DFT results

When tetragonal thallium lanthanum tungsten oxide TlLaW2O8 (space group I-4) is calculated with r²SCAN, the density is 7.51 g/cm³, the energy above competing phases is 55 meV/atom and the cohesive energy is 6.24 eV/atom.